DFT results

Calculations on the band of the torsion of NH2 bonded to Mo (mixed with the skeletal bend at Mo bonded to two Cl, N and two O; wag of NH2 bonded to Mo; one mode per cell) at the reacting site after the step O-MoOCl3* + NH3 → O-MoOCl2(NH2)* + HCl (earlier: MoOCl4 binds at O-H and loses Cl as HCl) on alpha-cristobalite SiO₂ (101) surface carrying 4.9 × 10¹⁴ single silanols/cm² (lateral cell size 1.6 nm²) with r2SCAN+rVV10 (remark: such values missed their lab check in r2SCAN+rVV10; the product may have lower forms; less sure, as it couples to atoms that were held) yield an ω_harm of 436 cm^-1.